Calculated properties

ZrSiTe (P4/nmm), r2SCAN structure by r²SCAN with spin–orbit coupling (remark: without dispersion, so weakly bound layers or chains may lie too far apart) -> mean Fermi velocity 7.08 ×10⁵ m/s
AgLi (No. 141), r2SCAN lattice parameters and atomic positions by DFT-PBEsol (remark: the lattice has imaginary phonons at 295 K in one or more functionals) -> mean Fermi velocity 9.60 ×10⁵ m/s
BaCuSb (No. 194), r2SCAN lattice parameters and atomic positions by r²SCAN with spin–orbit coupling (remark: without dispersion, so weakly bound layers or chains may lie too far apart; its Fermi surface is small, so slight doping could change this greatly; it has a gap, or nearly one, in some functional, so may be no metal) -> mean Fermi velocity 3.43 ×10⁵ m/s
NiAs-type NbS (No. 194), r2SCAN lattice parameters and atomic positions by LAK (remark: the lattice has imaginary phonons at 295 K in one or more functionals) -> mean Fermi velocity 6.72 ×10⁵ m/s